First-principles data

[PBEsol] Al2GaScN4 (Cm, monoclinic): total energy with respect to the Pm configuration with 46% unlike-atom pairs = -1.176 meV atom⁻¹
[r2SCAN+D3(BJ)] SnAl2ZnN4 (Cm, monoclinic): total energy with respect to the Pm configuration with 46% unlike-atom pairs = -25.11 meV atom⁻¹
[HSE06] Zr2TiHfO2 (P1, triclinic) (remark: doubtful: it includes the strain energy of another functional's geometry): total energy with respect to the Pm configuration with 46% unlike-atom pairs = -1.581 meV atom⁻¹
[RPA@r2SCAN] As2TeSeBr2 (Pm, monoclinic), Pm site ordering, fraction of unlike pairs = 62% (remark: doubtful: it includes the strain energy of another functional's geometry): total energy with respect to the Pm configuration with 46% unlike-atom pairs = 116.7 meV atom⁻¹